First-principles data

## CaPtAl (space group P4/nmm)
PET-MAD-S 1.6 (machine-learned potential) results
bulk modulus: 68 GPa

## NiTa (space group P4/mmm, No. 123)
HISS results
bulk modulus: 229 GPa

## Cu2TlGaS4 (space group I-4)
GGA-PBEsol results
bulk modulus: 76 GPa

## Ge3Pb (space group P-4m2, No. 115)
PET-OMat-S (machine-learned potential) results
bulk modulus: 46 GPa

## GeMg2O6Ti (space group R3, No. 146)
PET-OMAD-S (machine-learned potential) results
bulk modulus: 171 GPa

## I3K2Na (space group I4/mmm, No. 139)
PET-MAD-S 1.6 (machine-learned potential) results
bulk modulus: 14 GPa

## TaIrRhNi (space group Pmmm)
SevenNet-l3i5 (machine-learned potential) results
bulk modulus: 259 GPa

## MgLaPd2Ga (space group I-4m2)
MACE-MPA-0 (machine-learned potential) results
bulk modulus: 68 GPa

## V3Se2 (space group I4/mmm)
rVV10 results
bulk modulus: 69 GPa

## Cu4S4SeSi2Te (space group Cm, No. 8)
SevenNet-0 (machine-learned potential) results
bulk modulus: 65 GPa

## SbSc2Te (space group P4/mmm, No. 123)
r²SCAN results
bulk modulus: 69 GPa

## CaNiRh (space group Imma, No. 74)
GGA-PBEsol results
bulk modulus: 124 GPa

## CdN2Pb (space group I-42d, No. 122)
GGA-PBEsol results
bulk modulus: 109 GPa

## Lu4O9Sr3 (space group R3, No. 146)
MACE-MPA-0 (machine-learned potential) results
bulk modulus: 118 GPa

## K4Li4SSeTe2 (space group I4mm, No. 107)
GGA-PBEsol results
bulk modulus: 24 GPa

## F6LuRh (space group R-3, No. 148)
GGA-PBEsol results
bulk modulus: 13 GPa

## GeSSe (space group I2_12_12_1, No. 24)
PET-OMAD-S (machine-learned potential) results
bulk modulus: 19 GPa

## CaCuRuSi2 (space group I-4m2, No. 119)
HSE results
bulk modulus: 117 GPa

## InNi3Sn2 (space group P6/mmm, No. 191)
GGA-PBEsol results
bulk modulus: 128 GPa

## AuCuPt2 (space group P4mm, No. 99)
GGA-PBEsol results
bulk modulus: 225 GPa

## In2S2Se (space group I4_1md, No. 109)
PET-MAD-S 1.6 (machine-learned potential) results
bulk modulus: 20 GPa

## Al4AuGa2La (space group P4/mmm, No. 123)
HSE results
bulk modulus: 89 GPa

## C4GeSn5 (space group Cm, No. 8)
PET-OMAD-S (machine-learned potential) results
bulk modulus: 105 GPa

## TaWAs2 (space group Imm2)
LDA results
bulk modulus: 216 GPa